Crystal, Case, Theory, S at carrier concentration 1e+18 cm⁻³ and T = 600 K [μV K⁻¹], S at carrier concentration 1e+19 cm⁻³ and T = 600 K [μV K⁻¹], S at carrier concentration 1e+20 cm⁻³ and T = 600 K [μV K⁻¹], S at carrier concentration 1e+21 cm⁻³ and T = 600 K [μV K⁻¹]
α-LAH, holes, r2SCAN + spin-orbit coupling, 660, 462, 267, 94